Calculated properties

compound  case  theory  remark  TS energy relative to separated reactants [eV]  energy barrier with respect to the adsorbed state [eV]
clean Cu(111) surface  reaction HfI4 → HfI4* (between the inhibitors) at a full inhibitor layer of acetylacetone (enol) (bound by Hacac → C5H7O2* + ½ H2; 2.7 per nm²), 1.48 nm² cell  rev-vdW-DF2//r2SCAN+rVV10  not checked against measurements; the inhibitors move aside, over an unknown barrier; the top may be a constrained point on the way into the layer  -0.16  0.28